Within PBEsol+D3(BJ), In4PSb3 (Pmm2) (remark: doubtful: it includes the strain energy of another functional's geometry) is found to have a formation energy per atom of 0.0 eV per atom.
V3PdCu3Mg (P4mm) (-2.4% biaxial strain in the (001) plane) was studied in PBEsol, where its lattice strain perpendicular to the (001) planes equals 3.044 %.
NaInCl4 (sodium tetrachloroindate) (P3m1) was studied in LDA+SOC (remark: doubtful), where its hole effective mass (harmonic mean over directions) equals 2.095 m0.
Within PBEsol, SrCdAsI (Pmm2) is found to have a formation energy per atom of -0.7 eV per atom.